harmonic transition-state theory on RPBE//rev-vdW-DF2 run on MoF4* dissociation to MoF3* + F* at the (111) surface of molybdenum (remark: no saddle, as the path falls straight to the products; a reactant or product has no intact minimum) finished: log10 of the backward rate constant in s⁻¹ (300 °C, per site at unit coverages) = 2.4
rev-vdW-DF2 run on reaction Ru(cymene)(chd)* + O* → Ru(cyclo[CH2CHCHCHCHCH])(cymene)* + OH* on Ru(0001), chd: 1,3-cyclohexadiene, cymene: p-cymene (remark: this method missed its lab check) finished: activation barrier from the separately adsorbed reactants = 1.85 eV
HISS run on O vacancy binding two H atoms in amorphous In-Zn-O (In:Zn = 5:1), site average (remark: a learned potential made the glass; not checked against measurements) finished: transition level below conduction band (+2/0) = -0.88 eV, transition level below conduction band (+2/0, after any downhill hop at each charge) = -0.79 eV
CCSD(T)//ωB97X-D3(BJ) run on gaseous MoCl(NMe2), name: chloro(dimethylamido)molybdenum (remark: not checked against measurements) finished: vertical ionization energy = 7.60 eV, adiabatic ionization energy = 6.90 eV, vertical electron affinity = 0.78 eV
r2SCAN ΔSCF run on amorphous ZrO2 layer contacted on both sides by Pt(111), Zr atom (bonded to 6 O at 2.06 to 2.14 Å; 5.0 Å into the amorphous ZrO2 from the electrode's outer plane) in a stack (remark: atoms' shifts narrowly missed their lab check; one small model of the interface; the oxide's binding energies are probably too high) finished: difference of the Zr 3d binding energy from that of gaseous ZrF4 (the solid's counted from the Fermi level, and the gas's from the vacuum level) = -9.99 eV
HISS run on interstitial H atom in the vicinity of the a-HfO2/a-SiO2 interface, on the a-SiO2 side, 0.7 Å from interface 2, bonds: 1 O at charge +1, 1 Hf at charge -1 (remark: one site in one model; its depth differs with its charge; the same calculation in HSE06 missed its lab check) finished: transition level above valence band of amorphous HfO2 (+1/-1) = 4.39 eV
DFT (r2SCAN) run on non-crystalline InGaZnO4 formed by cooling at 270 kelvin per picosecond, O atom (bonded to 1 In, 1 Ga and 2 Zn; 1.76 Å from the defect) at an O vacancy (charge +2; the missing O was bonded to 1 In, 1 Ga and 1 Zn; nearest metals Zn at 1.7 Å, In at 2.1 Å, Ga at 2.9 Å, Zn at 3.2 Å and Zn at 3.5 Å) (remark: such values missed their lab check; a learned potential made the glass; includes a lasting rearrangement of the glass) finished: quadrupole coupling C_Q of ¹⁷O = 2.39 MHz, field-gradient asymmetry η = 0.72
DFT (r2SCAN) run on amorphous gallium zinc oxide with an atomic Ga:Zn ratio of 1:1, O atom (neighbours Ga at 1.84 Å (which has 4 O), Ga at 1.87 Å (3 O), Zn at 1.96 Å (3 O); 3.02 Å from the defect) at an O vacancy holding two H (charge +1; as H2; the missing O was bonded to 2 Ga and 2 Zn; nearest metals Ga at 1.9 Å, Zn at 2.4 Å, Zn at 3.0 Å, Zn at 3.0 Å and Ga at 3.1 Å) (remark: not checked against measurements; a learned potential made the glass; this form is never the stable one in HSE06) finished: isotropic ¹⁷O hyperfine coupling = -157 MHz, principal ¹⁷O hyperfine value (smallest in size) = -147 MHz, principal ¹⁷O hyperfine value (middle in size) = -147 MHz, principal ¹⁷O hyperfine value (largest in size) = -177 MHz
r2SCAN (VASP) run on indium monoantimonide (InSb) (F-43m, cubic), Al substituting for In at an intrinsic stacking fault (ISF) on (111), q = 0 (remark: not checked against measurements) finished: segregation energy (on the site nearest the fault plane, negative if bound) = 0.014 eV, segregation energy (on the lowest site near the fault, negative if bound) = 0.003 eV
binary-encounter-Bethe (BEB) theory on Hartree-Fock orbitals with an ωB97M-V threshold run on gaseous SiHMe(OEt), name: ethoxohydrido(methyl)silicon (remark: not checked against measurements) finished: total electron-impact ionization cross section at 50 eV = 12.4 Å², total electron-impact ionization cross section at 70 eV = 13.2 Å², total electron-impact ionization cross section at 100 eV = 12.8 Å², total electron-impact ionization cross section at 200 eV = 10.2 Å², total electron-impact ionization cross section at 500 eV = 5.96 Å², total electron-impact ionization cross section at 1000 eV = 3.61 Å²
hybrid DFT (HSE06) run on wurtzite Al0.67Sc0.33N with Ti on 2.08% of the cation sites and C on 2.08% of the anion sites, stress-free, one quasi-random Al31Sc16TiCN47 cell finished: longitudinal sound speed along c at open circuit = 8.73 km/s
PBE0-D3(BJ) run on gas-phase reaction InCl2(NSi2H6) → InCl2 + NSi2H6, NSi2H6: disilylamido finished: In-N distance to the leaving ligand in the reactant = 2.016 Å, total Wiberg-Mayer bond order to the leaving ligand = 0.84, relaxed force constant of the bond that breaks = 284 N/m, Bader charge on the leaving ligand in the reactant = -0.50 e, electronic dissociation energy to unrelaxed fragments = 317 kJ/mol